formula, space group, case, method, remark, "theoretical tensile strength, taken at the first true-stress peak [GPa]", ideal strength to Young's modulus ratio
boron arsenide (BAs), No. 216, "stretched along [110], otherwise unconstrained", r²SCAN, this method missed its lab check, 33.5, 0.105